{"formula": "wurtzite AlN", "sg": "P63mc", "case": "Mg on Al's site next to Y on Al's site, charge 0, spin 1/2, about Cs symmetry, nucleus: Mg with 4 N at 1.98 to 2.12 Å, part of the defect, 2.12 Å from the atom with the most spin", "xc": "r²SCAN on HSE06 geometries", "e²qQ/h for ²⁵Mg [MHz]": 14.9, "site spin magnetisation (Voronoi-cell integration) [electrons]": 0.001}
{"formula": "monoclinic HfO2", "sg": "P21/c", "case": "C on O's site next to Mg on Hf's site, charge -1, spin 1/2, on the O site with 3 Hf at a mean 2.08 Å, about C1 symmetry, nucleus: Mg with 6 O at 2.10 to 2.30 Å and 1 C at 2.34 Å, part of the defect, 2.34 Å from the atom with the most spin", "xc": "DD-PBE0 on HSE06 geometries", "remark": "this charge is never the stable one", "e²qQ/h for ²⁵Mg [MHz]": 4.10, "site spin magnetisation (Voronoi-cell integration) [electrons]": 0.011}
{"formula": "4H-silicon carbide", "case": "Si-on-C antisite defect adjacent to Mg at the Si position, 4H polytype, charge +3, spin 1/2, on the quasi-cubic site of C and the quasi-cubic site of Si, about Cs symmetry, nucleus: Mg with 3 C at 2.15 to 2.52 Å and 3 Si at 2.37 to 2.39 Å, part of the defect, 2.37 Å from the atom with the most spin", "xc": "PBEsol on HSE06 geometries", "remark": "the sign means little, as η is near 1", "e²qQ/h for ²⁵Mg [MHz]": -15.4}
{"formula": "C (carbon)", "sg": "Fd-3m", "case": "O on a lattice site adjacent to Mg on a lattice site, charge 0, spin 1, about Cs symmetry, nucleus: Mg with 1 O at 1.73 Å and 10 C at 1.83 to 2.59 Å, part of the defect, 2.43 Å from the atom with the most spin", "xc": "DD-PBE0 on HSE06 geometries", "remark": "the ground state is unsure", "e²qQ/h for ²⁵Mg [MHz]": 29.9, "site spin magnetisation (Voronoi-cell integration) [electrons]": 0.069}
{"formula": "MgO (magnesium oxide)", "case": "Sc at the Mg position adjacent to F at the O position, charge +1, spin 1/2, about C2v symmetry, nucleus: Mg with 6 O at 2.10 to 2.13 Å, 2.97 Å from the atom with the most spin, mean of 2 alike", "xc": "DD-PBE0 on HSE06 geometries", "e²qQ/h for ²⁵Mg [MHz]": 1.21, "site spin magnetisation (Voronoi-cell integration) [electrons]": 0.008}
{"formula": "monoclinic zirconia", "case": "Mg at the Zr position adjacent to C at the O position, charge +1, spin 1/2, on the O site with 3 Zr at a mean 2.09 Å, about C1 symmetry, nucleus: Mg with 4 O at 1.95 to 2.05 Å and 1 C at 2.10 Å, part of the defect, 2.1 Å from the atom with the most spin", "xc": "DD-PBE0 on HSE06 geometries", "remark": "this charge is never the stable one; the sign means little, as η is near 1", "e²qQ/h for ²⁵Mg [MHz]": 7.66}